Simulation summary

| formula | symmetry | case | method | remark | result |
|---|---|---|---|---|---|
| Al2Lu | Fd-3m | interstitial Al | RPBE | the same calculation in r2SCAN missed its lab check on diffusion in compounds | migration energy barrier 0.13 eV; diffusion activation energy Q, E_f + Em, stoichiometric composition at 300 °C 3.87 eV |
| two-atom system of uncharged S and Hg in free space | - | collision: head-on, energy: CM frame, electronic state: lowest found | scalar-relativistic CCSD(T) | not checked against measurements; less sure, as one determinant describes the pair poorly | internuclear separation at closest approach for E = 1000 eV 0.605 Å |
| SiHCl2/MoSi2(112) adsorption system (tetragonal phase, Si-terminated, 16.9 Si/nm² preadsorbed) | - | periodic surface cell of 1.24 square nanometres | RPBE//rev-vdW-DF2 | the same calculation in rev-vdW-DF2 missed its lab check on clean surfaces; the surface itself rearranges; the layer rearranges into a lower form than its reference; an adsorbed state may be short-lived; the layer has a lower arrangement that the search missed | change in adsorption energy relative to the clean surface (positive = weaker binding) 0.15 eV |
| TaC (tantalum carbide) | Fm-3m, no. 225 | interstitial fluorine diffusion, stable configuration: substitutional F plus the C it ejects, evaluated at the highest-energy saddle for three-dimensional diffusion, 1 C and 3 Ta around F, host C shifted out of lattice positions | r²SCAN | - | shortest F-C interatomic distance 1.88 Å; shortest F-Ta interatomic distance 2.09 Å; off-center displacement of F from the vacancy at the nearest ideal C site 0.98 Å |
| MoS2 nanosheet one layer thick, carrying 8.6 O adatoms per square nanometre | - | reaction H2O(g) → O(surface) + H2(g), in-plane supercell area: 1.40 nm2 | RPBE//r²SCAN+rVV10 | not checked against measurements; a rebuilt layer, which a real surface needn't reach | mean ΔE_rxn from zero up to this coverage 1.45 eV |
| gas-phase electron-impact dissociative ionization e + NbS2 → NbS⁺ + S + 2e | - | - | r²SCAN-D4//ωB97X-D3(BJ) | not checked against measurements | thermodynamic threshold (T = 0 K) 12.64 eV |
| quartz (silica) | P3_221, no. 154 | chromium at the silicon position, charge -1, spin 3/2, about C2 symmetry, nucleus: Cr with 4 O at 1.83 to 1.85 Å, part of the defect and with the most spin | PBEsol on HSE06 geometries | - | integrated spin magnetization in the atom's Voronoi volume 2.674 electrons |
| WSi2 (tungsten disilicide) | I4/mmm, no. 139 | randomly distributed H interstitials, defect-to-lattice-site ratio 3.2:100 | PBEsol | - | root mean square deviation (RMSD) of atomic positions from the lattice sites 0.04 Å; largest principal strain against the perfect crystal at equal volume (in any cell, uncertain by up to 2 points) 0.2 %; average number of Si neighbors per interstitial atom 2; average number of W neighbors per interstitial atom 2 |
| process HF + Ge(OH)(GeH3)(SiH3)2 → GeH4 + GeF(OH)(SiH3)2 in the aqueous phase | - | 1 molar in pure water, molecules treated as undissociated, explicit solvent omitted | LC-ωPBE-D3(BJ)/SMD//B3LYP-D4 | checked against only a few measurements; the continuum hydrates HF too weakly | free-energy change ΔG from reactants to products at 25 °C -33.3 kJ mol⁻¹ |
| hydroxylated wurtzite ZnO(0001), with 5.6 bridging OH per nm² | - | reaction O-H* + GaMe3 → O-GaMe2* + CH4 (first ligand exchange), 1.08 nm² cell | rev-vdW-DF2//r²SCAN+rVV10 | not checked against measurements; a more strongly bound state lies off this path; the polar slab has an unscreened field | E_ads before reaction (negative = bound) -1.15 eV |
| elementary step NiI2* + * → NiI* + I* on Ni(111) | - | - | r²SCAN+rVV10//rev-vdW-DF2 | this method puts whole depositions too far uphill | reaction energy with each species adsorbed separately 0.22 eV |
| Al2Ca | Fd-3m, no. 227 | - | PBEsol + defect scattering theory | not checked against measurements | residual resistivity per at.% excess Al in the dilute limit, with Al_Ca antisite defects 6.06 μΩ cm |